First-principles data

| Crystal | Symmetry | Functional | C11 [GPa] | C12 [GPa] | C13 [GPa] | C33 [GPa] | C44 [GPa] | C66 [GPa] |
|---|---|---|---|---|---|---|---|---|
| tetragonal Cu8Ni4La | I4/mmm | DFT-r2SCAN | 254 | 60.6 | 108 | 235 | 42.4 | 27.0 |